DFT results

According to rev-vdW-DF2, RuO4 adsorbed on Ru(0001) precovered with 7.9 H per nm² (1.02 nm² cell) (remark: an adsorbed state may be short-lived; it may split as it lands) has a q$_{Bader}$(ads) of -2.08 e, an adsorption-induced work function change of 0.17 eV and a highest-frequency harmonic mode of the adsorbate of 616 cm^-1.